DFT results

PBE0 run on ordered Sc₀.₅Al₀.₅N in R3̄m, No. 166 finished: calculated direct band gap = 3.437 eV
MACE-MPA-0 (machine-learned potential) run on ZrCo₇Si₈ in Pmmm, No. 47 (remark: doubtful: it relaxed to a cell whose proportions differ from the given one's by over 8%) finished: atomic volume = 11.7 A^3/atom
PBEsol run on Ti₄In₂CN in P3̄m1, No. 164 finished: atomic volume = 14.4 A^3/atom
SevenNet-0 (machine-learned potential) run on Ta₃Mo₃N₄ in P4mm, No. 99, uniaxial strain ∥ [110]: +1% finished: lowest zone-centre optic mode frequency (negative when imaginary) = 24.59 1/cm